| Crystal | System | Theory | Remark | E_seg vs. substitutional solute in bulk CuAl2 (E_seg < 0: segregation favored) [eV] |
|---|---|---|---|---|
| Si substituting for Cu at the Σ5 (310)[001] symmetric tilt grain boundary in θ-CuAl2 | solute swapped for a Cu atom 2.0 Å from the plane of the boundary, one per 0.91 nm² of boundary area | r2SCAN | not checked against measurements | -0.03 |